{"compound": "C12H17AlK4O18", "space_group": "P-1", "method": "r2SCAN+rVV10", "K 3p orbital occupancy per atom": 6.0, "potassium 3p band centre (filled states only, valence band top at zero) [eV]": -11.33, "Al 3p orbital occupancy per atom": 0.8, "aluminum 3p band centre (filled states only, valence band top at zero) [eV]": -5.86, "H 1s orbital occupancy per atom": 0.5, "hydrogen 1s band centre (filled states only, valence band top at zero) [eV]": -5.71}